{"compound": "Li6MgO4", "space_group": "Cmcm, #63", "method": "r²SCAN", "K_0 [GPa]": 87}
{"compound": "NaLiHfZr3N6 (2-1-14) surface", "space_group": "P3_112, #151", "method": "r²SCAN", "surface energy per unit area [J/m^2]": 1.16}
{"compound": "LiSr4BiTe3", "space_group": "P4/nmm, #129", "method": "r2SCAN+rVV10", "ρ_calc [g/cm^3]": 5.06, "ΔE vs. competing phases [meV per atom]": 15, "cohesive energy per atom [eV per atom]": 3.83}
{"compound": "schafarzikite-type zinc antimonite", "method": "r²SCAN", "ρ_calc [g/cm^3]": 5.68, "ΔE vs. competing phases [meV per atom]": -8, "cohesive energy per atom [eV per atom]": 4.04}
{"compound": "La2GaAlO6", "space_group": "R-3", "system": "Ca on La's site", "method": "r2SCAN, against HSE06's band edges", "acceptor transition level of the dopant relative to the valence-band maximum [eV]": 0.72, "ionization energy of the deepest defect level, measured from the nearer band edge [eV]": 0.72}
{"compound": "iota-phase Ce7O12", "method": "r²SCAN", "K_0 [GPa]": 146}
{"compound": "LaPd3Au2", "space_group": "P6/mmm", "method": "r²SCAN", "net magnetization [μB/atom]": 0.00}
{"compound": "Ag20Bi3PdF32", "space_group": "I-42m, #121", "method": "r²SCAN", "remark": "the magnetic order is undecided", "net magnetization [μB/atom]": 0.05}